{"formula": "fluorinated α-Al2O3(0001), with 15.3 F per nm²", "case": "reaction AlI3* → Al vacancy + AlI3(g) at a top Al atom (originally bonded to 3 O and 3 F), 1.37 nm² cell", "xc": "r²SCAN+rVV10", "remark": "not checked against measurements", "desorption energy of the etch product [eV]": 0.91}
{"formula": "CoCl2 (10-14) surface", "case": "reaction CoI2* → Co vacancy + CoI2(g) at a top Co atom (originally bonded to 5 Cl), periodic surface cell, 1.49 nm² in area", "xc": "HSE06-D3(BJ)//r²SCAN+rVV10", "remark": "not checked against measurements", "desorption energy of the etch product [eV]": 3.07}
{"formula": "InF3 (01-12) surface", "case": "reaction In(NMe2)3* → In vacancy + In(NMe2)3(g) at a top In atom (originally bonded to 6 F), periodic surface cell, 1.17 nm² in area", "xc": "HSE06-D3(BJ)//r²SCAN+rVV10", "remark": "not checked against measurements; a state may be metastable", "desorption energy of the etch product [eV]": 4.56}
{"formula": "(11-20) facet of α-AlF3", "case": "reaction Al(NMe2)* + 2 F* → Al vacancy + AlF2(NMe2)(g) at a top Al atom (originally bonded to 5 F), periodic surface cell, 1.39 nm² in area", "xc": "HSE06-D3(BJ)//r²SCAN+rVV10", "remark": "not checked against measurements", "desorption energy of the etch product [eV]": 4.10}